DFT results

Q: What does DFT-r2SCAN give for In-site-doped InAs (F-43m) with 5.6×10²⁰ Sn atoms per cm³ (3.12% of that sublattice) (periodic doping with neutral atoms, cell held at the pristine r2SCAN+rVV10 size and shape) (remark: not checked against measurements)?
A: The SOC correction to EF − EC in a rigid-band model of the pristine host at equal electron density is -0.003 eV.

Q: What does DFT-r2SCAN give for SiGe (F-43m) with Al on 0.926% of the Si sites (2.2×10²⁰ cm⁻³) (ordered alloy, periodic array of neutral dopants, at the undoped r2SCAN lattice) (remark: not checked against measurements)?
A: The change in the hole Fermi energy due to spin-orbit coupling (measured down from the valence band edge, rigid-band undoped host, same hole count) is 0.051 eV.

Task: estimate the DFT-r2SCAN result for Si3Ge (P-4m2) doped with antimony to 7.5×10²⁰ cm⁻³ (2.08% of the silicon sites) (ordered alloy, periodic array of neutral dopants, site beside 2 Si and 2 Ge, at the undoped r2SCAN lattice, site symmetry mm2) (remark: not checked against measurements; another form is close in energy, and other methods may prefer it).
Answer: SOC correction to EF − EC in a rigid-band model of the pristine host at equal electron density 0.000 eV

Task: estimate the DFT-r2SCAN result for c-Si (Fd-3m) at a substitutional As doping level of 2.3×10²⁰ cm⁻³ (atomic fraction 0.463%) (periodic arrangement of neutral dopant atoms, cell size and shape as in the undoped r2SCAN bulk) (remark: not checked against measurements).
Answer: SOC correction to EF − EC in a rigid-band model of the pristine host at equal electron density 0.000 eV